At the r2SCAN+rVV10 level, BaBi2O4 (C2/c) shows a volume of 21 Å^3/atom.